Computed values

Compound	Case	Theory	Remark	Core-level Ir 4f7/2 binding energy (from the Fermi level, calibrated to one measured line) [eV]	Core-level Ir 4f7/2 binding-energy shift (relative to the substrate's own line) [eV]
pristine iridium (111) substrate	surface Ir atom (bonded to 9 Ir, and to S of the adsorbate; 0.3 Å above the adsorbate-free surface's top heavy atom) beside reacted SF6 (split into F3S (on Ir) and 3 × F (on Ir)), adsorbed at an areal density of 0.98/nm²	PBEsol ΔSCF on r2SCAN+rVV10 geometries	its lab check passed, but had no case like this; other products may be lower	61.05	0.24